DFT results

When surface decomposition of Mo(CH3)* to Mo* + CH3* over Mo(321) is calculated with optB88-vdW//rev-vdW-DF2 (remark: this method puts whole depositions too far uphill), the surface reaction energy ΔE, each adsorbate in its own cell is -0.19 eV.
We ran rev-vdW-DF2 on the reaction Ru(C6H6)(chd)* + O* → Ru(cyclo[CCHCHCHCHCH])(chd)* + OH* on Ru(0001) (chd: 1,3-cyclohexadiene) (remark: this method puts whole depositions too far uphill) and found that its surface reaction energy ΔE, each adsorbate in its own cell is -1.75 eV.